Computed values

We ran r²SCAN+rVV10 on one NO molecule in a-Si$_4$O$_5$N$_2$ (solute at rest in its lowest-energy site in one amorphous cell, centred 2.69 Å from the nearest atom of the solute-free host, minimum solute–host separation r(N–O) = 2.72 Å) (remark: a learned potential made the glass; the search can miss sites where the gas takes an electron or reacts) and found that its sum of the net Bader charges of the molecule's atoms is -0.02 e, its spin population on the molecule normalised to that of the free molecule is 0.97, its bond length of the molecule is 1.168 angstrom, its maximum atomic displacement of the glass is 0.10 angstrom and its deformation energy of the glass is 0.03 eV.
We ran r²SCAN+rVV10 on one triplet O2 molecule in organosilicate glass (SiCOH) with 25% of its bridges as Si-CH$_2$-Si (Si$_{32}$C$_{16}$O$_{48}$H$_{32}$ model) (at one cell's bottleneck, in a ring of 8 Si, 2 C and 6 O atoms, centred 1.67 Å from the nearest atom of the undisturbed glass, closest contact O to H 2.32 Å, at the transition state) (remark: the glass is a bond-switching model; the search can miss sites where the gas takes an electron or reacts) and found that its sum of the net Bader charges of the molecule's atoms is -0.04 e, its spin population on the molecule normalised to that of the free molecule is 0.99, its bond length of the molecule is 1.224 angstrom, its maximum atomic displacement of the glass is 1.27 angstrom and its deformation energy of the glass is 0.35 eV.
We ran r²SCAN+rVV10 on one HF molecule in amorphous Si$_{36}$F$_8$O$_{68}$ representing fluorosilicate glass (SiOF) with 7 at.% F (solute at rest in its lowest-energy site in one amorphous cell, centred 2.76 Å from the nearest atom of the solute-free host, minimum solute–host separation r(H–O) = 1.72 Å) (remark: the glass is a bond-switching model) and found that its sum of the net Bader charges of the molecule's atoms is -0.04 e, its bond length of the molecule is 0.952 angstrom, its maximum atomic displacement of the glass is 0.28 angstrom and its deformation energy of the glass is 0.11 eV.
We ran r²SCAN+rVV10 on one N2 molecule in porous organosilicate glass (SiCOH) with two methyl groups to three Si (modelled as Si27C18O45H54) (at one cell's lowest site, centred 3.05 Å from the nearest atom of the undisturbed glass, closest contact N to H 2.83 Å, at rest) (remark: the glass is a bond-switching model) and found that its sum of the net Bader charges of the molecule's atoms is 0.00 e, its bond length of the molecule is 1.112 angstrom, its maximum atomic displacement of the glass is 0.12 angstrom and its deformation energy of the glass is 0.00 eV.
We ran r²SCAN+rVV10 on one HCl molecule in hydrogenated amorphous silicon, with 10% H (modelled as H12Si108) (at one cell's bottleneck, in a ring of 16 Si atoms, centred 1.29 Å from the nearest atom of the undisturbed glass, closest contact H to H 1.34 Å, at the transition state) (remark: a learned potential made the glass; for the intact gas, which may also react with the glass) and found that its sum of the net Bader charges of the molecule's atoms is -0.10 e, its bond length of the molecule is 1.318 angstrom, its maximum atomic displacement of the glass is 0.94 angstrom and its deformation energy of the glass is 1.17 eV.
When one H2O molecule in organosilicate glass (SiCOH) with one methyl group to three Si (modelled as Si30C10O55H30) (at one cell's lowest site, centred 2.59 Å from the nearest atom of the undisturbed glass, closest contact H to O 2.01 Å, at rest) is calculated with r²SCAN+rVV10 (remark: the glass is a bond-switching model), the sum of the net Bader charges of the molecule's atoms is -0.02 e, the maximum bond length in the molecule is 0.971 angstrom, the maximum atomic displacement of the glass is 0.25 angstrom and the deformation energy of the glass is 0.03 eV.
We ran r²SCAN+rVV10 on one H2 molecule in normal-density amorphous SiO$_2$ generated by bond switching (at the saddle point of the hop through one cell's limiting aperture, centered 2.37 Å from the closest atom of the undeformed glass, nearest contact H–O 2.23 Å) (remark: the glass is a bond-switching model; what the saddle joins is unconfirmed) and found that its sum of the net Bader charges of the molecule's atoms is 0.00 e, its bond length of the molecule is 0.741 angstrom, its maximum atomic displacement of the glass is 0.10 angstrom and its deformation energy of the glass is 0.04 eV.
When one NH3 molecule in hydrogenated a-SiCN containing 21 atom % H (Si$_{46}$N$_{32}$C$_{26}$H$_{28}$ supercell) (solute at rest in its lowest-energy site in one amorphous cell, centred 0.46 Å from the nearest atom of the solute-free host, minimum solute–host separation r(H–N) = 1.43 Å) is calculated with r²SCAN+rVV10 (remark: the glass is a bond-switching model; bonds of the glass change; for the intact gas, which may also react with the glass; counted from a lower form of the glass), the sum of the net Bader charges of the molecule's atoms is -0.13 e, the maximum bond length in the molecule is 1.139 angstrom, the maximum atomic displacement of the glass is 2.61 angstrom and the deformation energy of the glass is 1.41 eV.